Hf9C4N6 (No. 2), temperature: 1600 by PET-MAD → spread in axial thermal expansivity (largest minus smallest) from 300 to 1600 K, by molecular dynamics with a foundation-model potential 1.0 ×10⁻⁶ K⁻¹
TcAlSi23O47 (No. 1) by DFT (r2SCAN) → ρ 2.73 g/cm³, cohesive energy 6.38 eV/atom
Pd7Fe2 (No. 12) by DFT (r2SCAN) → magnetic moment 0.99 Bohr magnetons per atom
Zr3Rh4Te4 (No. 121) by DFT (r2SCAN) → calculated Eg^dir 1.40 eV
Re4MoTa2Hf (No. 139) by DFT (r2SCAN) → ρ 17.71 g/cm³, energy above the lowest-energy combination of other phases 61 meV atom⁻¹, cohesive energy 7.62 eV/atom, density of states at the Fermi level 0.24 per eV per atom
Co2PrB2 (No. 139), (001) surface by RPBE → H adsorption energy (RPBE) -0.63 eV, N adsorption energy (RPBE) -1.14 eV, RPBE adsorption energy difference E_ads(H) − E_ads(N) 0.52 eV
Cu2Al2Te3Se (Pmn21) by r²SCAN+rVV10 → enthalpy of formation -0.46 eV/atom
TcMo3V4 (No. 166), (12-38) surface by DFT (r2SCAN) → workfunction 4.03 eV
OsReB3 (No. 186) by DFT (r2SCAN) → ρ 14.16 g/cm³, energy above the lowest-energy combination of other phases 21 meV atom⁻¹, cohesive energy 7.21 eV/atom, density of states at the Fermi level 0.20 per eV per atom
Ce2SbO2 (No. 164) by DFT (r2SCAN) (remark: the magnetic order is undecided) → highest magnetic moment on any atom 0.67 μB, μ_0M_s 0.16 T, spin polarization ratio at the Fermi energy (absolute value) 84 %, energy of the lowest non-ferromagnetic order relative to the ferromagnetic state 1 meV per magnetic atom
BiScTh (No. 139), (103) surface by r²SCAN+rVV10 → workfunction 3.51 eV
NiO2 (No. 141) by r²SCAN+U → average volume per atom 10.1 Å³/atom
SnZn2GeP4 (No. 82) by hybrid DFT (HSE06) → calculated E_gap 1.88 eV
Zr4MgO9 (No. 82) by DFT (r2SCAN) → ρ 5.49 g/cm³, energy above the lowest-energy combination of other phases 40 meV atom⁻¹, cohesive energy 7.15 eV/atom
CuBaLiSiTe4 (No. 82) by hybrid DFT (HSE06) → enthalpy of formation -0.84 eV/atom
ZrSm5N6 (No. 194), (10-18) surface by DFT (r2SCAN) → E_surf 1.48 J m-2